## H–Si(100)(2×1) with one Si–H bond per dimer atom, surface Si atom (bonded to 2 H and 2 Si; 0.1 Å above the adsorbate-free surface's top heavy atom) beside reacted AlHMe2 (inserted into a surface Si-Si bond), at a coverage of 0.85/nm²
HSE06 ΔSCF on r2SCAN+rVV10 geometries results
remark: its lab check passed, but had no case like this; other products may be lower
core-level Si 2p3/2 binding energy (from the vacuum level of the adsorbate-free surface, calibrated to one measured line): 104.83 eV
core-level Si 2p3/2 binding-energy shift (relative to the substrate's own line): 0.92 eV

## a-SiO₂ with OH coverage of 4.1 nm⁻², Si atom (in a molecule with no bond to the surface; bonded to N and 3 C) of intact adsorbed SiMe3(NEt2), at a coverage of 0.69/nm²
PBEsol ΔSCF on r2SCAN+rVV10 geometries results
remark: its lab check passed, but had no case like this; one small patch, and a learned potential made the glass; the surface is metastable, as it has a lower form; at best metastable, as a reacted form is lower
core-level Si 2p3/2 binding energy (from the vacuum level of the adsorbate-free surface, calibrated to one measured line): 106.02 eV
core-level Si 2p3/2 binding-energy shift (relative to the substrate's own line): -2.57 eV